{"formula": "silicon-I", "case": "B_Si–N_Si complex, total magnetization (μB): 0 for q = 0, 1 for q = -1", "xc": "r2SCAN", "remark": "such values missed their lab check", "E(q = 0, R_eq of q = -1) − E(q = 0, R_eq of q = 0) [eV]": 0.06, "Huang–Rhys factor in charge state 0, starting from the geometry of charge state -1": 1.8, "energy of the effective phonon mode at charge 0, 1D configuration coordinate for the 0/-1 transition [meV]": 35, "E(q = -1, R_eq of q = 0) − E(q = -1, R_eq of q = -1) [eV]": 0.05, "Huang–Rhys factor in charge state -1, starting from the geometry of charge state 0": 1.6, "energy of the effective phonon mode at charge -1, 1D configuration coordinate for the 0/-1 transition [meV]": 32}
{"formula": "4H-SiC", "sg": "P63mc", "case": "As on Si's site next to P on C's site, on the hexagonal site of C and the quasi-cubic site of Si, net spin 0 μB at charge +2 and 1 μB at charge +1, in a metastable form at charge +2", "xc": "HSE06", "remark": "the same atoms are lower as another defect; one charge is never the lowest (negative U); the pair isn't bound at some charges; from an extrapolated curve; such values missed their lab check", "E(q = +1, R_eq of q = +2) − E(q = +1, R_eq of q = +1) [eV]": 0.51, "Huang–Rhys factor in charge state +1, starting from the geometry of charge state +2": 16}
{"formula": "wurtzite AlN", "sg": "P63mc", "case": "As on N's site, net spin 2 μB at charge +2 and 1 μB at charge +1", "xc": "r2SCAN", "remark": "the spin is unsure; such values missed their lab check", "E(q = +2, R_eq of q = +1) − E(q = +2, R_eq of q = +2) [eV]": 0.54, "Huang–Rhys factor in charge state +2, starting from the geometry of charge state +1": 11, "energy of the effective phonon mode at charge +2, 1D configuration coordinate for the +2/+1 transition [meV]": 37, "E(q = +1, R_eq of q = +2) − E(q = +1, R_eq of q = +1) [eV]": 0.63, "Huang–Rhys factor in charge state +1, starting from the geometry of charge state +2": 13, "energy of the effective phonon mode at charge +1, 1D configuration coordinate for the +2/+1 transition [meV]": 40}
{"formula": "baddeleyite-type hafnium oxide", "case": "Fe_i defect, total magnetization (μB): 4 for q = +2, 3 for q = +1", "xc": "HISS", "remark": "such values missed their lab check", "E(q = +2, R_eq of q = +1) − E(q = +2, R_eq of q = +2) [eV]": 1.02, "Huang–Rhys factor in charge state +2, starting from the geometry of charge state +1": 23, "energy of the effective phonon mode at charge +2, 1D configuration coordinate for the +2/+1 transition [meV]": 38, "E(q = +1, R_eq of q = +2) − E(q = +1, R_eq of q = +1) [eV]": 0.99, "Huang–Rhys factor in charge state +1, starting from the geometry of charge state +2": 23, "energy of the effective phonon mode at charge +1, 1D configuration coordinate for the +2/+1 transition [meV]": 36}